First-principles data

| Crystal | Symmetry | System | Method | Remark | Result |
|---|---|---|---|---|---|
| Ca4PtAu | C2/c | (001) facet, thickness t = 5.5 Å | r2SCAN meta-GGA | - | vacuum work function 2.8 eV |
| LaY4GaSe4 | Cm | - | DFT (PBEsol) | - | ρ_calc 5.993 g cm⁻³; average nearest-neighbor distance ⟨d_NN⟩ 2.855 angstrom; unit-cell parameter a 12.96 angstrom; lattice parameter b 5.793 angstrom; c lattice constant 9.159 angstrom; β (conventional cell) 134.8 ° |
| CmO2 | Fm-3m | (110) facet, thickness t = 9.5 Å | r2SCAN meta-GGA | - | maximum local spin moment 6.023 μB |
| Rb2Mn3O4 | P-1 | - | PBEsol+U | not the ground state | maximum local spin moment 4.669 μB |